Calculated properties

According to DFT-LDA, monoclinic CdCaBr4 in C2/m, monoclinic (remark: doubtful) has a hole mass (harmonic mean over directions) of 0.893 m_e. At the GGA-PBEsol level, Mn2SeTe in Cm shows a hole mass (harmonic mean over directions) of 1.643 m_e and a largest spin moment on one atom of 4.012 μB. According to GGA-PBE, wurtzite SiGe in P63mc has a hole mass (harmonic mean over directions) of 0.155 m_e. According to PBE+D3, monoclinic Ga8Te3Se3S2 in Pm, monoclinic (strained +4.5% in shear between [100] and [010]) has a hole mass (harmonic mean over directions) of 0.220 m_e. At the DFT-LDA level, monoclinic In2ScYN4 in P2/m, monoclinic (remark: doubtful) shows a hole mass (harmonic mean over directions) of 0.414 m_e. At the revPBE level, vacancy-ordered double perovskite Cs2SnBr6 in Fm-3m (remark: doubtful) shows a hole mass (harmonic mean over directions) of 2.249 m_e. At the r2SCAN meta-GGA level, Cs2TiCl6 in Fm-3m (at 2 GPa) (remark: doubtful) shows a hole mass (harmonic mean over directions) of 1.679 m_e. At the TPSS level, hexagonal Al2NP in P-6m2, hexagonal shows a hole mass (harmonic mean over directions) of 1.389 m_e.